Computed values

According to WC, δ′-NbN (remark: doubtful) has a mean Fermi velocity ⟨v_F⟩ of 4.029 10⁵ m/s.

According to rSCAN, an isolated sheet of Ge2MoCrTe6 (+2% in-plane uniaxial strain perpendicular to the shortest lattice vector) has an IP of 5.34 eV.

According to DFT-PBE, alpha-Zn3P2 in P42/nmc (+0.8% uniaxial strain along [100]) has a lattice constant c of 11.37 Å, a calculated density of 4.545 g cm⁻³, a mean nearest-neighbour (NN) spacing of 2.369 Å, a minimum first-shell distance around Zn of 2.336 Å, a longest center-to-vertex distance in the Zn coordination polyhedron of 2.618 Å and a mean transverse strain ε_trans of -0.204 %. When unstrained Zn3P2 (tetragonal D5_9 type, P42/nmc) is measured, the density is 4.55 g/cm³. When unstrained Zn3P2 (tetragonal, P42/nmc) is measured, a = 8.113, c = 11.473 Å.

According to PW91, hexagonal BaVS3 in P63/mmc (remark: doubtful: it includes the strain energy of another functional's geometry) has an E_form of -1.39 eV/atom.

At the DFT-PBEsol level, RbO3Cl in P2_1/m (remark: doubtful) shows a lattice constant c of 7.265 Å.

According to DFT-PBEsol, Ga4Mo in Immm has a unit cell dimension b of 5.920 Å, a lattice constant c of 7.394 Å, a calculated density of 7.390 g cm⁻³ and a mean nearest-neighbour (NN) spacing of 2.441 Å.

At the MACE-MPA-0 (machine-learned potential) level, TiSi in Cmmm (initial space group Amm2) shows an energy difference ΔE with respect to the Cmmm phase of 0.00 meV per atom.

At the PET-MAD-S 1.6 (machine-learned potential) level, Si2GeSn in P3m1 shows a lowest zone-center optical phonon frequency (negative if imaginary) of 66.04 cm-1.